Computed values

According to HISS, monoclinic MgHfAsP in No. 10 has a V/N of 19.6 Å³ per atom.
At the rVV10 level, monoclinic InAl2GaTeSe3 in No. 8 shows a V/N of 28.6 Å³ per atom.